DFT results

We ran r²SCAN on Ca on Hf's site next to Si on Hf's site in monoclinic HfO2 [P21/c] (remark: some electrons of Ca_Hf–Si_Hf(-4) may be the host's own; Ca_Hf–Si_Hf(-4) may not be converged; some electrons of Si_Hf(-2) may be the host's own) and found that its E$_{bind}$ for $\mathrm{Ca_{Hf}}^{2-}$ + $\mathrm{Si_{Hf}}^{2-}$ → ($\mathrm{Ca_{Hf}}$-$\mathrm{Si_{Hf}}$)$^{4-}$ (positive = bound) is -0.35 eV.